Calculated properties

* CdScNaH6 (space group P-6): r2SCAN+SOC hole mass (harmonic mean over directions) 1.714 m_e
* CdMnP (space group P4/nmm): MACE-MPA-0 (machine-learned potential) (remark: doubtful: it relaxed to a cell whose proportions differ from the given one's by over 8%) bulk modulus 74 GPa